Calculated properties

- In2Te5(II) [C2/c], sheet, 1 layer: MS-PBEl computed smallest direct gap 1.413 eV
- tin bromide SnBr2 [P6_3/m], neutral Sn_Br center (2-fold site), 36-atom supercell: TASK net spin moment of the cell 1 μB, largest spin moment on one atom 0.217 μB
- UAl3 intermetallic [Pm-3m]: OFR2 (remark: not the ground state) density of states within about 0.4 eV of the Fermi level 1.027 states/eV per atom, spin polarisation near the Fermi level 37.75 %, largest spin moment on one atom 1.993 μB
- cesium sodium titanium fluoride Cs2NaTiF6 [Fm-3m], (110) surface, d_slab = 9.3 Å: GGA-PBEsol magnetic moment 0.10 μB/atom